| Compound | Space group | System | Method | Remark | Result |
|---|---|---|---|---|---|
| step in which adsorbed Al(CH3)3F and adsorbed RhF5 react to give adsorbed Al(CH3)2F and adsorbed Rh(CH3)F5 on Al/Rh-terminated RhAl(110) | - | - | r2SCAN+rVV10//rev-vdW-DF2 | this method puts whole depositions too far uphill | reaction energy with each species adsorbed separately 0.46 eV |
| bare copper(111) | - | reaction AlMe3 → AlMe2* + Me* (AlMe3 = trimethylaluminium) at a full inhibitor layer of acetic acid (bound by AcOH → C2H3O2* + ½ H2; 6.7 per nm²), 1.48 nm² surface unit cell | r2SCAN+rVV10 | not checked against measurements; the inhibitors move aside, over an unknown barrier | energy of the adsorbed products relative to the separated reactants -1.71 eV |
| hydroxylated monoclinic HfO2(-111) surface (2.3 terminal OH/nm², 2.3 bridging OH/nm²) | - | surface Hf atom (bonded to 6 O, and to I of the adsorbate; 1.5 Å below the adsorbate-free surface's top heavy atom) beside the adsorbed product of the step O-HfI3* + H2O → O-HfI2(OH)* + HI (earlier: HfI4 binds at O-H and loses I as HI), adsorbate coverage of 0.76 per nm² | PBEsol ΔSCF on r2SCAN+rVV10 geometries | its lab check passed, but had no case like this; the product may have lower forms; less sure for a transition metal in a compound | ΔBE(Hf 4f7/2) vs. the substrate peak 0.24 eV |
| amorphous indium gallium oxide with an atomic In:Ga ratio of 1:2 | - | O atom (bonded to 2 In and 1 Ga; 2.82 Å from the defect) at interstitial H (charge +1; as a hydroxyl; nearest metals Ga at 2.5 Å, In at 2.6 Å, In at 2.6 Å, In at 2.9 Å and In at 2.9 Å) | LAK on r2SCAN geometries | such values missed their lab check; a learned potential made the glass; includes a lasting rearrangement of the glass | C_Q (e²qQ/h) of ¹⁷O 3.86 MHz |
| Hf on Mo's site beside a vacancy of Te in free-standing monolayer 2H-MoTe2 | - | - | hybrid DFT (HSE06) | such values missed their lab check | E(+/0) - E_VBM 0.25 eV; E_CBM - E(+/0) 1.32 eV; Fermi-level position of the +1/0 charge-state transition, with the vacuum level as zero -4.97 eV; E(0/-) - E_VBM 0.63 eV; E_CBM - E(0/-) 0.94 eV; Fermi-level position of the 0/-1 charge-state transition, with the vacuum level as zero -4.59 eV |
| wurtzite AlN with Ca on 8.33% of the cation sites and Hf on 8.33% of the cation sites | - | (0001) film at -3% biaxial strain, one quasi-random Al40Ca4Hf4N48 cell, single domain | DFT (LDA) | not checked against measurements | piezoelectric stress coefficient e33 1.18 C m⁻²; piezoelectric stress coefficient e31 -0.79 C m⁻²; piezoelectric stress coefficient e15 -0.63 C m⁻²; e31,f -1.22 C m⁻² |
| sinoite (disilicon dinitride oxide) | - | V_Si, charge +1, spin 1/2, about C1 symmetry, nucleus: O with 1 Si at 1.64 Å, with the most spin | PBEsol on HSE06 geometries | the state is in doubt | ¹⁷O A_iso -17.1 MHz; oxygen-17 anisotropic hyperfine constant b, defined by A∥ = a + 2b -93.3 MHz; electric quadrupole interaction constant eQV_zz/h of O-17 -9.72 MHz; N↑ − N↓ in the atom's Voronoi cell 0.634 electrons |
| shorted PbTiO3 FeCAP (P4mm phase, (001) orientation) with RuO2-terminated SrRuO3(001) on both sides | - | 13 cation planes thick, ending in PbO, cubic perovskite SrRuO3 strained to fit the film, abrupt single-domain model, planes counted from the interface that the polarization points away from | r2SCAN+rVV10 | not checked against measurements | mean QTAIM charge of the cations in cation plane 7 1.44 e; mean QTAIM charge of the cations in cation plane 8 2.31 e; mean QTAIM charge of the cations in cation plane 9 1.44 e; mean QTAIM charge of the cations in cation plane 10 2.31 e; mean QTAIM charge of the cations in cation plane 11 1.43 e; mean QTAIM charge of the cations in cation plane 12 2.30 e |
| an isolated pair of neutral S and Os atoms | - | lowest electronic state found, relative to the separate atoms | scalar-relativistic ωB97M-V | not checked against measurements; lacks spin-orbit coupling, which matters here | potential energy of interaction with the atoms 1 Å apart 124.6 eV; potential energy of interaction with the atoms 1.1 Å apart 76.77 eV; potential energy of interaction with the atoms 1.2 Å apart 46.12 eV; potential energy of interaction with the atoms 1.3 Å apart 26.82 eV; potential energy of interaction with the atoms 1.4 Å apart 14.58 eV; potential energy of interaction with the atoms 1.5 Å apart 6.840 eV |
| amorphous Si3N4, surface groups: 4.3 NH2/nm² + 4.3 NH/nm² | - | reaction [C6H4N3]* + Hf(NMe2)4 → NMe2* + [C6H4N3]Hf(NMe2)3 (Hf(NMe2)4 = tetrakis(dimethylamido)hafnium) at a full inhibitor layer of benzotriazole (bound by benzotriazole + NH2* → C6H4N3* + NH3; 3.4 per nm²), 1.16 nm² supercell, gas pressure 10 Pa | transition-state theory on ωB97M-V//r2SCAN+rVV10 | not checked against measurements; from a constrained structure, not a true saddle; its edge-sharing tetrahedra may be unusually reactive; one patch of a glass that a learned potential made; the slab has a lower form; with estimated vibrations | Arrhenius activation energy of the reaction from the adsorbed state at 250 °C 2.96 eV; log10 of the surface reaction rate constant relative to the adsorbed state, k in s⁻¹, T = 250 °C -20.0; decadic logarithm of the reaction probability per incident molecule at 250 °C -32.0 |
| gas-phase reaction cyclo[C(CH2CH3)CH2CH2CH2CH] → cyclo[C(CH2CH3)CH2CH2CHCH] + H | - | - | PBE0-D3(BJ) | not checked against measurements | reaction enthalpy ΔrH at T = 298 K 332.0 kJ mol⁻¹; entropy change on reaction at a temperature of 298 K and a pressure of 1 bar 117 J/(mol K) |
| ZrO2 (Pca2₁) doped with Ge at 6.25% of the cation sublattice | - | (111) layer biaxially strained by +1%, one Zr30Ge2O64 quasirandom cell, no configurational averaging | DFT (r2SCAN) | not checked against measurements | lattice parameter a 5.350 Å; lattice constant b 5.062 Å; c-axis lattice constant 5.088 Å |
| gaseous HfCl3(NEt2) | - | name: trichloro(diethylamido)hafnium | ωB97X-D3(BJ) | - | energy of zero-point vibrations 3.901 eV |
| beta-gallium oxide | - | Cr_Ga, charge +1, spin 1, on the Ga site with 6 O at a mean 2.00 Å, about Cs symmetry, nucleus: Ga with 6 O at 1.93 to 2.12 Å, 3.14 Å from the atom with the most spin, mean of 2 alike | r2SCAN on HSE06 geometries | the isotropic part lacks core polarization; in a test radical the isotropic part was over 25% off the all-electron value | gallium-69 contact hyperfine constant 17.4 MHz; ⁶⁹Ga anisotropic hyperfine parameter b (A∥ = a + 2b) 0.95 MHz |
| gold | Fm-3m | freestanding 1.17-nm-thick (110)-oriented thin film, 8 ML, T = 300 K, I ∥ [1-10] | PBEsol + non-self-consistent spin-orbit coupling on rescaled r2SCAN geometries | not checked against measurements | conductance per unit width in the ballistic limit 13.6 G₀/nm; area-specific ballistic conductance G_bal/A 0.915 ×10¹⁵ S/m²; Sharvin conductance per unit area relative to the bulk value 0.999; ratio of electrical conductivity to that of the bulk for a common constant relaxation time 0.897 |
| CuAl2 | I4/mcm | neutral Al vacancy, rich limits set by the pure elements or spontaneous vacancies, ignoring other compounds | RPBE on r2SCAN geometries | not checked against measurements | defect formation energy (Cu-rich) 1.07 eV; defect formation energy (Al-rich) 1.30 eV |